[LAK on r2SCAN geometries] low-density amorphous InGaZnO4 (5.53 g/cm³), In atom (bonded to 4 O and 1 H; to 4 O without the defect; 1.89 Å from the defect) at an O vacancy holding two H (charge 0; as two H on metals; the missing O was bonded to 1 In, 1 Ga and 1 Zn; nearest metals Zn at 2.6 Å, In at 2.6 Å, Ga at 2.7 Å, Zn at 2.9 Å and Zn at 3.2 Å) (remark: such values missed their lab check, which had only other elements; a learned potential made the glass): ¹¹⁵In quadrupolar coupling constant C_Q = -227 MHz
[HSE06 on r2SCAN geometries] amorphous In-Ga-Zn oxide (In:Ga:Zn = 2:1:1), In atom (bonded to 6 O; 3.76 Å from the defect) at an O vacancy (charge +2; the missing O was bonded to 1 In and 2 Ga; nearest metals Ga at 2.3 Å, In at 2.5 Å, Ga at 2.6 Å, In at 3.1 Å and In at 3.6 Å) (remark: such values missed their lab check, which had only other elements; a learned potential made the glass): ¹¹⁵In quadrupolar coupling constant C_Q = 293 MHz